Computed values

detailed balance with unit sticking on optB88-vdW//rev-vdW-DF2 predicts that O<sub>2</sub> adsorbate on Al/Cu-terminated η2-CuAl(001) slab (axes b < c < a) (remark: the same calculation in rev-vdW-DF2 missed its lab check on binding energies; some starts fell apart, so it may be short-lived) has a log10 of the desorption rate constant in s⁻¹ (200 °C) of -22.3, a log10 of the desorption rate constant in s⁻¹ (300 °C) of -15.6 and a log10 of the desorption rate constant in s⁻¹ (400 °C) of -10.9. detailed balance with unit sticking on rev-vdW-DF2 gives Al/Ru-terminated RuAl(110) with adsorbed Al(CH<sub>3</sub>)F<sub>2</sub> (remark: this method missed its lab check on binding energies) a log10 of the desorption rate constant in s⁻¹ (200 °C) of 0.2, a log10 of the desorption rate constant in s⁻¹ (300 °C) of 3.2 and a log10 of the desorption rate constant in s⁻¹ (400 °C) of 5.2.